* ordered Cs₀.₅Na₀.₅SbS₂ in No. 13: r2SCAN+rVV10 orientation-averaged dn/dp 63.47 10⁻³ per GPa, maximum acousto-optic figure of merit M_2 for longitudinal waves 176.59 10⁻¹⁵ s³/kg, highest value of the Brillouin figure n⁷p²/(ρv) 3161.5 10⁻⁹ m² s/kg
* RaBiO₂Br in No. 63: r2SCAN+rVV10 orientation-averaged dn/dp 20.96 10⁻³ per GPa, largest stress-optical coefficient 16.64 per TPa, maximum acousto-optic figure of merit M_2 for longitudinal waves 32.5 10⁻¹⁵ s³/kg, highest value of the Brillouin figure n⁷p²/(ρv) 362.3 10⁻⁹ m² s/kg
* ordered PbBr₀.₅Cl₁.₅ in No. 26: r2SCAN+rVV10 orientation-averaged dn/dp 33.10 10⁻³ per GPa, largest stress-optical coefficient 24.44 per TPa, maximum acousto-optic figure of merit M_2 for longitudinal waves 78.76 10⁻¹⁵ s³/kg, highest value of the Brillouin figure n⁷p²/(ρv) 1104 10⁻⁹ m² s/kg
* PbGa2S4 in I4: r2SCAN+rVV10 orientation-averaged dn/dp 42.52 10⁻³ per GPa, largest stress-optical coefficient 29.17 per TPa, maximum acousto-optic figure of merit M_2 for longitudinal waves 87.9 10⁻¹⁵ s³/kg, highest value of the Brillouin figure n⁷p²/(ρv) 2826.3 10⁻⁹ m² s/kg
* Rb₂MoSe₄ in No. 62: r2SCAN+rVV10 orientation-averaged dn/dp 104.96 10⁻³ per GPa, largest stress-optical coefficient 84.32 per TPa, maximum acousto-optic figure of merit M_2 for longitudinal waves 518.5 10⁻¹⁵ s³/kg, highest value of the Brillouin figure n⁷p²/(ρv) 3674.9 10⁻⁹ m² s/kg
* orthorhombic CsPbCl₃ in No. 62: r2SCAN+rVV10 orientation-averaged dn/dp 24.92 10⁻³ per GPa, maximum acousto-optic figure of merit M_2 for longitudinal waves 62.6 10⁻¹⁵ s³/kg, highest value of the Brillouin figure n⁷p²/(ρv) 650.3 10⁻⁹ m² s/kg
* Cs₂LiAlP₂ in No. 72: r2SCAN+rVV10 orientation-averaged dn/dp 26.47 10⁻³ per GPa, largest stress-optical coefficient 20.65 per TPa, maximum acousto-optic figure of merit M_2 for longitudinal waves 50.7 10⁻¹⁵ s³/kg, highest value of the Brillouin figure n⁷p²/(ρv) 701.8 10⁻⁹ m² s/kg
* TlAu(SO₄)₂ in No. 12: r2SCAN+rVV10 orientation-averaged dn/dp 33.70 10⁻³ per GPa, largest stress-optical coefficient 48.02 per TPa, maximum acousto-optic figure of merit M_2 for longitudinal waves 94.7 10⁻¹⁵ s³/kg, highest value of the Brillouin figure n⁷p²/(ρv) 1580.8 10⁻⁹ m² s/kg
* LuBi₂O₄Cl in No. 123: DFT-r2SCAN orientation-averaged dn/dp 10.25 10⁻³ per GPa, largest stress-optical coefficient 9.87 per TPa, maximum acousto-optic figure of merit M_2 for longitudinal waves 14.8 10⁻¹⁵ s³/kg
* K₃Ag₃As₂ in No. 166: r2SCAN+rVV10 orientation-averaged dn/dp 45.47 10⁻³ per GPa, largest stress-optical coefficient 60.2 per TPa, maximum acousto-optic figure of merit M_2 for longitudinal waves 153.99 10⁻¹⁵ s³/kg, highest value of the Brillouin figure n⁷p²/(ρv) 1510.1 10⁻⁹ m² s/kg
* Pr3Al5O12 in Ia-3d: DFT-r2SCAN orientation-averaged dn/dp 0.09 10⁻³ per GPa, largest stress-optical coefficient 1.84 per TPa, maximum acousto-optic figure of merit M_2 for longitudinal waves 0.08 10⁻¹⁵ s³/kg, highest value of the Brillouin figure n⁷p²/(ρv) 6.6 10⁻⁹ m² s/kg
* Tl₂MgSiSe₄ in No. 121: r2SCAN+rVV10 orientation-averaged dn/dp 39.31 10⁻³ per GPa, largest stress-optical coefficient 53.46 per TPa, maximum acousto-optic figure of merit M_2 for longitudinal waves 92.49 10⁻¹⁵ s³/kg, highest value of the Brillouin figure n⁷p²/(ρv) 1148 10⁻⁹ m² s/kg